Computed values

- reaction Ru(Me-amd)2(CO)2* → Ru(Me-amd)2(CO)* + CO* on Ru(0001) precovered with 13.2 Al per nm², 1.59 nm² cell, Me-amd: N,N'-dimethylacetamidinate: harmonic transition-state theory on rev-vdW-DF2 (remark: this method missed its lab check on clean surfaces' barriers; the surface itself rearranges; the search may have missed a lower arrangement of the layer; may be too fast, as any rise to the separated fragments isn't counted) log10 of the forward rate coefficient in s⁻¹ at 200 °C -5.8, log10 of the forward rate coefficient in s⁻¹ at 300 °C -3.2, log10 of the forward rate coefficient in s⁻¹ at 400 °C -1.3, log10 of the fraction of gas-phase collisions with the surface that lead to reaction at 300 °C -9.5
- reaction Rh(hfac)(CO)2* → Rh(CF3C(O)CC(CF3)O)(CO)2* + H* on Rh(111) precovered with 7.6 H per nm², 1.57 nm² cell, hfac: hexafluoroacetylacetonate: harmonic transition-state theory on RPBE//rev-vdW-DF2 (remark: may be too fast, as any rise to the separated fragments isn't counted) log10 of the forward rate coefficient in s⁻¹ at 200 °C 1.2, log10 of the forward rate coefficient in s⁻¹ at 300 °C 3.4, log10 of the forward rate coefficient in s⁻¹ at 400 °C 4.9, log10 of the unblocked reaction probability per gas-surface encounter at 300 °C (no blocking by the layer) -16.4
- reaction Ir(EtCp)(CO)2* → Ir(EtCp)(CO)* + CO* on Ir(111) precovered with 5.6 NH per nm², 1.61 nm² of surface per periodic cell: harmonic transition-state theory on RPBE//rev-vdW-DF2 (remark: the layer rearranges into a higher form than its reference, and a lower one may exist; an adsorbate's ring lies on the surface, and has nearly left its metal; the layer has a lower arrangement that the search missed; the barrier may be too high, as the path starts above the reactants' lowest state; the search may have missed a lower arrangement of the layer; may be too fast, as any rise to the separated fragments isn't counted) log10 of the forward rate coefficient in s⁻¹ at 200 °C 4.6, log10 of the forward rate coefficient in s⁻¹ at 300 °C 6.1, log10 of the forward rate coefficient in s⁻¹ at 400 °C 7.2
- the reaction MoF6* → MoF5* + F* on Mo(321) precovered with 5.4 Al per nm², 1.11 nm² cell: harmonic transition-state theory on r²SCAN+rVV10//rev-vdW-DF2 (remark: the same calculation in rev-vdW-DF2 missed its lab check on clean surfaces' barriers; may be too fast, as any rise to the separated fragments isn't counted) log10 of the forward rate coefficient in s⁻¹ at 200 °C 13.0, log10 of the forward rate coefficient in s⁻¹ at 300 °C 13.1, log10 of the forward rate coefficient in s⁻¹ at 400 °C 13.1, log10 of the fraction of gas-phase collisions with the surface that lead to reaction at 300 °C 0.0